Crystal & System & Theory & Remark & Trap energy E_T − E_V for the 0/-1 transition, with respect to the a-InGa3Zn2O8 valence band [eV] & (0/-1) charge transition level below the CBM of amorphous InGa3Zn2O8 [eV] & Trap energy E_T − E_V for the 0/-1 transition, with respect to the a-HfO2 valence band [eV] & (0/-1) charge transition level below the CBM of amorphous HfO2 [eV] \\
\hline
near-interfacial O_i defect in an a-HfO2/a-InGa3Zn2O8 stack & 0.7 Å inside a-HfO2 from interface 1, coordinated by 1 O (q = +2) or by 2 Hf and 2 Zn (q = -2) & HSE06 & one site in one model; a metastable level; includes a wider rearrangement of the stack; not converged with the cell's size; this method missed its lab check & 2.36 & 0.50 & 1.80 & 3.75 \\